{"formula": "amorphous SiO2 with 4.1 OH per nm²", "case": "reaction O-H* + Hf(MeCp)2Me(OMe) → O-Hf(MeCp)2(OMe)* + CH4 (Hf(MeCp)2Me(OMe) = methoxo(methyl)bis(methylcyclopentadienyl)hafnium), 1.45 nm² cell, gas at 10 Pa", "xc": "transition-state theory on r2SCAN+rVV10", "remark": "this method missed its lab check on sticking probabilities; a lower path may exist; one patch of a glass that a learned potential made; the reference surface relaxed to a lower form; the slab has a lower form; with estimated vibrations", "log10 of the net rate per site in s⁻¹ at 150 °C, ignoring competing reactions": 3.4, "log10 of the net rate per site in s⁻¹ at 250 °C, ignoring competing reactions": 3.3, "log10 of the net rate per site in s⁻¹ at 350 °C, ignoring competing reactions": 2.2, "log10 of the net rate per site in s⁻¹ at 450 °C, ignoring competing reactions": 1.4}